| Compound | Symmetry | Functional | Result |
|---|---|---|---|
| LaTiSbO<sub>6</sub> | Pna2<sub>1</sub> | HSE | calculated least direct gap 4.43 eV; calculated band gap with spin-orbit coupling 4.35 eV; calculated least direct gap with spin-orbit coupling 4.43 eV |
| Tl3Ce3NpSe8 | R-3m | r²SCAN+rVV10 | electron mass (in the ab plane) 4.7 m_e |